When near-interfacial Si-site C in the SiO₂/4H-SiC(11̄00) system (5.6 Å inside the 4H-SiC as measured from interface 2, site with 4 bonds to C) is calculated with DFT-r2SCAN (remark: one site in one model; shallow levels aren't counted), the charge state stable throughout the bandgap of 4H-SiC is 0.00 e.